DFT results

crystal	method	d(Al–I) at the transition state for the bond being cleaved [Å]	ν‡ (magnitude of the imaginary frequency, fixed slab) [cm-1]	net charge on the adsorbate at the saddle point (Bader partitioning) [e]	change in forward activation energy on including zero-point energy [eV]
reaction AlI* → Al* + I* on Al/Cu-terminated θ-CuAl2(101)	rev-vdW-DF2	2.83	26	-0.11	-0.01